Computed values

orthorhombic copper monotelluride, neutral Te-site vacancy, 32-atom cell, Te-rich / LDA (remark: doubtful: it includes the strain energy of another functional's geometry) / formation energy E$_{f}$ 1.4 eV
PtHg$_{2}$GaPb$_{2}$ (space group R$\bar{3}$m, no. 166) / LDA / electronic density of states near the Fermi level (within about 0.4 eV) 0.375 states/eV per atom
ordered Sn$_{0.5}$Ge$_{0.5}$Sb$_{2}$Se$_{4}$ (space group Cm, no. 8) / PET-OMAD-S+D3(BJ) (machine-learned potential) / K$_{0}$ 39 GPa
GST124, neutral Te-site vacancy (next to 3 Ge and 3 Sb) in a sheet, 28-atom cell, from the pure elements / GGA-PBEsol / formation energy E$_{f}$ 1.7 eV
Si$_{3}$C (space group Imm2, no. 44), neutral C-site vacancy, 40-atom cell / r²SCAN / electronic density of states near the Fermi level (within about 0.4 eV) 0.098 states/eV per atom
Y$_{2}$PtZn (space group P4/mmm, no. 123) / GGA-PBEsol / electronic density of states near the Fermi level (within about 0.2 eV) 0.594 states/eV per atom / Fermi-surface average of v$_{F}$ 4.559 10⁵ m/s
hcp lanthanum(10$\bar{1}$0) surface (space group P6$_{3}$/mmc, no. 194), 15.9 Å film / LDA (remark: doubtful: it includes the strain energy of another functional's geometry) / E$_{surf}$ 0.9 J m-2
HfVS$_{4}$ (space group P2/m, no. 10) / PBE+D3(BJ) / average layer-to-layer distance 5.581 angstrom
Ag$_{2}$AuSn (space group P3m1, no. 156) / GGA-PBE (remark: doubtful) / electronic density of states near the Fermi level (within about 0.4 eV) 0.311 states/eV per atom
gamma-gallium selenide (space group R3m, no. 160) / rev-vdW-DF2 / hole eff. mass (directional harmonic avg.) 0.186 m0 [experiment: GaSe (phase not stated): hole mass 0.5 m_e (density-of-states, approximate value, p-type, Hall constant)]
La$_{2}$PdPt$_{3}$Ga$_{3}$Al$_{3}$ (space group P3m1, no. 156) / GGA-PBEsol / volume 18 Å³/atom
ordered Pt$_{3}$Li$_{3}$ZnSn$_{0.5}$Ge$_{0.5}$ (space group Fmm2, no. 42) / GGA-PBE / electronic density of states near the Fermi level (within about 0.4 eV) 0.393 states/eV per atom
GeSSe, neutral Ge-site vacancy in a sheet, under -1% of biaxial strain in its plane, 36-atom cell, from the pure elements / GGA-PBEsol (remark: doubtful) / formation energy E$_{f}$ 2.3 eV
tin ditelluride (space group I4$_{1}$/amd, no. 141), neutral antisite Sn on the Te sublattice, 24-atom cell, Te-rich / LDA / formation energy E$_{f}$ 0.3 eV
ordered Sn$_{0.25}$Ge$_{0.375}$Si$_{0.375}$ (space group P1, no. 1), Sb substitutional on Ge (site 2 of 6), 1 in 12 / GGA-PBE / electronic density of states near the Fermi level (within about 0.4 eV) 0.126 states/eV per atom
β-Ge3N4 (space group P63/m), (0001) surface, 4.7 Å film / PBE0@PBE / E$_{vac}$ − E$_{CBM}$ 5.2 eV
potassium tetrachloroaurate(III) (space group P2$_{1}$/c, no. 14), neutral Au self-interstitial, 24-atom cell / GGA-PBE / calculated maximum bandgap in the neighbourhood of the Fermi energy 2.009 eV
ordered In$_{0.5}$Al$_{1.5}$O$_{3}$ (space group R3, no. 146) / PBE+D3 / m$_{e}$* 0.38 m0
ordered Sn$_{0.5}$Ge$_{0.5}$Sb$_{2}$Te$_{2}$Se$_{2}$, freestanding sheet / HSE06 (remark: doubtful: it includes the strain energy of another functional's geometry) / ΔE$_{mix}$ vs. isostructural 2D SnGeSb$_{4}$Te$_{8}$ and 2D SnGeSb$_{4}$Se$_{8}$ 16.85 meV atom⁻¹
ζ-Nb$_{4}$C$_{3}$(11$\bar{2}$0) surface, 6.2 Å film / GGA-PBEsol / E$_{surf}$ 3.5 J m-2
In$_{6}$P$_{5}$Sb (space group P1, no. 1), Si substitutional on P (site 4 of 5), 1 in 15 / GGA-PBEsol / calculated energy gap between occupied and unoccupied states 0.000 eV
Hf3AlN (space group Cmcm) / rSCAN / electronic density of states near the Fermi level (within about 0.4 eV) 0.446 states/eV per atom
InGaN2 (space group P3m1) / PBE+D3(BJ) (remark: doubtful: it includes the strain energy of another functional's geometry) / ΔE$_{f}$ -0.3 eV per atom
cubic lanthana (space group Ia$\bar{3}$, no. 206), neutral O-site vacancy, 40-atom cell, La-rich / r²SCAN / formation energy E$_{f}$ 0.5 eV